Calculated properties

crystal  space group  case  theory  formation energy [eV/atom]
VPd  P4/mmm, No. 123  -  MACE-MPA-0 (machine-learned potential)  -0.2
ZrAlB₄  Pmma, No. 51  periodic 2/2 multilayer  HSE06  -0.5